Computed values

Formula; Space group; System; Theory; Result
rhombohedral Sc₂SeS; R3m, rhombohedral; -; r²SCAN; "density ρ 4.39 g cm⁻³; energy relative to the most stable decomposition products 39 meV atom⁻¹; E_coh per atom 5.36 eV per atom; D(EF) 0.14 per eV per atom"
orthorhombic Ta₅Ga₂Sn intermetallic; Fmmm, orthorhombic; -; r²SCAN; total magnetic moment per atom 0.00 μB per atom
triclinic Ni₇PdSi₈ (nickel palladium silicide); P1̄, triclinic; native nickel interstitial (Niᵢ); r²SCAN; "binding energy Eb of one inserted Ni atom -0.26 eV; partial atomic volume of a single added Ni atom 12.0 Å^3; change in total magnetic moment of the cell on adding one Ni atom 0.00 Bohr magnetons"
VO(PO4); P4/n; -; r2SCAN+rVV10; compression modulus 56 GPa